Calculated properties

F16K7NaNb8O16(001) surface (space group Pm, #6) | r²SCAN | surface formation energy: 0.4 J/m²
MnNi4Al2Si (space group R-3m) | r²SCAN | magnetic moment: 0.0 Bohr magnetons per atom